Crystal & Case & Theory & Remark & Lowest principal static dielectric constant & Intermediate principal value of the static permittivity tensor & Highest principal value of the static permittivity tensor \\
\hline
anatase TiO₂ with zinc replacing 1 of the titanium atoms and 1 zinc interstitial in every 8 formula units & lowest arrangement found, stress-free, space group P1, the ideal anatase cell's axes a ≤ b, single domain at 0 K and fixed strain & r2SCAN+rVV10 with PBEsol's Born charges and ε∞ & this method missed its lab check; the cell is polar, so this may be a frozen ferroelectric's response & 23.4 & 40.7 & 62.8 \\
(Al + F)-doped rutile TiO₂ (8-f.u. cell, 1 Ti replaced with Al, 1 O replaced with F) & lowest arrangement found, (101) film clamped to the lattice of RuO2, space group P1, the ideal rutile cell's axes, single domain at 0 K and fixed strain & DFT-PBEsol & the same calculation in r2SCAN+rVV10 missed its lab check; for one orientation of the dopants; undoped rutile TiO2 comes out much too soft & 69.7 & 91.5 & 138 \\